DFT results

| compound | system | functional | binding energy of the Rh 3d5/2 photoemission line (zero at the Fermi level, calibrated using one measured line) [eV] | Rh 3d5/2 chemical shift referenced to the substrate's own Rh 3d5/2 line [eV] |
|---|---|---|---|---|
| bare Rh(111) | surface Rh atom (bonded to 9 Rh, and to S of the adsorbate; 0.1 Å above the adsorbate-free surface's top heavy atom; one of 3 alike) beside adsorbed atomic S, coverage 1.01 per nm² | RPBE ΔSCF on r2SCAN+rVV10 geometries | 307.06 | -0.16 |